First-principles data

ωB97X-D3(BJ) predicts that gaseous NMe2⁺ (singlet, rearranged, cation of: dimethylaminyl radical) has a shortest C-H distance of 1.086 Å and a shortest C-N distance of 1.270 Å.